clean C54-TiSi₂(001) slab, Si atom (bonded to 3 H and N, and to Ti of the surface) of intact adsorbed SiH3(NiPr2), adsorption density 0.64 nm⁻²; r2SCAN on r2SCAN+rVV10 geometries (remark: the thin slab distorts; the surface is metastable, as it has a lower form; a bond of the surface opens); ground-state Bader charge of Si: 2.06 e; Si Bader charge (core-hole state, incl. hole charge): 1.25 e; increase in the adsorbate's Bader electron population with the core hole (an overestimate of the charge transfer): 0.92
Si(100)-(2×1), with one OH and one H on each dimer, and every OH on the same side of the row, surface Si atom (bonded to H and 2 Si, and to C of the adsorbate; 1.4 Å below the adsorbate-free surface's top heavy atom) beside reacted HCHO (inserted into a surface Si-Si bond), coverage 0.85 per nm²; r2SCAN on r2SCAN+rVV10 geometries (remark: the surface is metastable, as it has a lower form; other products may be lower); ground-state Bader charge of Si: 1.26 e; Si Bader charge (core-hole state, incl. hole charge): -0.02 e
MoC in P-6m2, Si migration by the vacancy mechanism, on Mo's site, paired with a vacancy of Mo; r2SCAN; q_Bader(Si) at the transition state: 1.95 e; Si magnetic moment at the saddle point: 0 Bohr magnetons; V_rel (saddle point): 0.4 Å³; shortest Si–C separation in the transition-state geometry: 2.06 angstrom; shortest Si–Mo separation in the transition-state geometry: 2.55 angstrom
pristine (0001) facet of β-phase Si₃N₄, surface Si atom (bonded to 3 N, and to Cl of the adsorbate; 0.4 Å below the adsorbate-free surface's top heavy atom) beside intact adsorbed SiHCl3, adsorption density 0.67 nm⁻²; r2SCAN on r2SCAN+rVV10 geometries (remark: the surface is metastable, as it has a lower form; at best metastable, as a reacted form is lower); ground-state Bader charge of Si: 3.01 e; Si Bader charge (core-hole state, incl. hole charge): 2.79 e
bare 4H-SiC(11-20), surface Si atom (bonded to H and 3 C; level with the adsorbate-free surface's top heavy atom) beside reacted PH3 (split into PH2 (on C) and H (on Si)), coverage 0.93 per nm²; r2SCAN on r2SCAN+rVV10 geometries (remark: other products may be lower); ground-state Bader charge of Si: 2.73 e; Si Bader charge (core-hole state, incl. hole charge): 1.81 e
p(2×2) asymmetric-dimer phase of clean Si₀.₅Ge₀.₅(100), Si atom (in H6NSi2; bonded to 3 H and N; one of 2 alike) of reacted trisilylamine (split into SiH3 (on Ge) and H6NSi2 (on Si)), adsorption density 0.82 nm⁻²; r2SCAN on r2SCAN+rVV10 geometries (remark: one random arrangement of the alloy; other products may be lower); ground-state Bader charge of Si: 2.72 e; Si Bader charge (core-hole state, incl. hole charge): 2.09 e; increase in the adsorbate's Bader electron population with the core hole (an overestimate of the charge transfer): 0.16; difference between the highest and lowest initial-state Si 2p3/2 shifts of like atoms: 0.07 eV
bare CoSi₂(111) slab whose topmost trilayer is Si–Co–Si, surface Si atom (bonded to 4 Co and 3 Si, and to Hf of the adsorbate; 1.5 Å below the adsorbate-free surface's top heavy atom) beside reacted HfI4 (split into HfI3 (on Co and Si) and I (on Co and Si)), adsorption density 0.91 nm⁻²; r2SCAN on r2SCAN+rVV10 geometries (remark: other products may be lower); ground-state Bader charge of Si: 0.58 e; Si Bader charge (core-hole state, incl. hole charge): -0.47 e
α-cristobalite SiO₂(101) slab terminated by 2.4 Me3SiO and 2.4 OH groups per nm² of surface, Si atom (in a molecule with no bond to the surface; bonded to 3 O and C) of intact adsorbed (3-aminopropyl)triethoxysilane, adsorption density 0.61 nm⁻²; r2SCAN on r2SCAN+rVV10 geometries (remark: one of several forms of this termination); ground-state Bader charge of Si: 3.09 e; Si Bader charge (core-hole state, incl. hole charge): 2.95 e; increase in the adsorbate's Bader electron population with the core hole (an overestimate of the charge transfer): 0.07
bare Cu(111), Si atom (in SiH3; bonded to 3 H, and to 3 Cu of the surface) of the adsorbed product of the step SiH3(NiPr2) → SiH3* + NiPr2*, coverage 1.14 per nm²; r2SCAN on r2SCAN+rVV10 geometries (remark: the product may have lower forms); ground-state Bader charge of Si: 1.77 e; Si Bader charge (core-hole state, incl. hole charge): 0.85 e; increase in the adsorbate's Bader electron population with the core hole (an overestimate of the charge transfer): 0.97